{"formula": "Zr4VWN6", "sg": "C2/m", "xc": "r2SCAN+rVV10", "remark": "not the ground state", "N(E) within ~0.4 eV of EF [states/eV per atom]": 0.275, "spin polarization near the Fermi level [%]": 24.86, "maximum local spin moment [μB]": 1.979}
{"formula": "Pd2RhAl3", "sg": "P-3m1, trigonal", "xc": "LAK", "N(E) within ~0.4 eV of EF [states/eV per atom]": 0.427}